N vacancy near the interface of Si3N4 on the polar faces of Al0.25Ga0.75N, 5.0 Å into the amorphous Si3N4 from interface 1, the metal face, (0001), of Al0.25Ga0.75N against Si3N4, at a site bonded to 3 Si by HISS (remark: one site in one model; includes a wider rearrangement of the stack; its rebonding leaves an atom further out short of a bond; the same calculation in HSE06 missed its lab check) => transition level above valence band of Al0.25Ga0.75N (+3/+1) 1.32 eV
O vacancy near the interface of SiO2 on the polar faces of Al0.25Ga0.75N, 1.4 Å into the amorphous SiO2 from interface 2, the N face, (000-1), of Al0.25Ga0.75N against SiO2, at a site bonded to 2 Si by TASK (remark: one site in one model; a metastable level in HSE06; the same calculation in HSE06 missed its lab check) => transition level above valence band of Al0.25Ga0.75N (+1/0) 1.02 eV